Crystal  Space group  System  Method  Remark  Result
tetragonal polymorph of HfO2 (P42/nmc) with 3.12% of its cation sites taken by Lu and 3.12% by Ta  -  σ = 0, single SQS configuration, Hf30LuTaO64  r2SCAN+rVV10  -  crystal density 10.571 g/cc
monoclinic P21/c ZrO2 with 6.25% cation-site Sr doping and 3.12% of O sites vacant for charge compensation  -  polar-phase (001) in-plane lattice, ε_∥ = -2%, this phase in its lowest-energy epitaxial orientation, single quasirandom Zr30Sr2O62 supercell  r2SCAN+rVV10  -  crystal density 5.855 g/cc; effective polar phonon wavenumber 338 cm-1
Al1 Ti1  P4/mmm, #123  randomly distributed Ti vacancies, 24% of Ti sites, equivalent to 11.8 per 100 total lattice sites  PBEsol  the lattice partly rebuilt itself on relaxing; a cell changed shape, which a film might not allow; not fully relaxed  crystal density 3.57 g/cc; volume change relative to the perfect crystal with the same number of lattice sites (uncertainty at least 0.5 percentage points) -6.2 %
Gd-doped, O-deficient tetragonal HfO2 (P42/nmc) with Gd on 6.25% of cation sites and compensating vacancies on 1.56% of O sites  -  polar-phase (001) in-plane lattice, ε_∥ = -3%, this phase in its lowest-energy epitaxial orientation, single quasirandom Hf30Gd2O63 supercell  r2SCAN+rVV10  -  crystal density 10.684 g/cc; effective polar phonon wavenumber 211 cm-1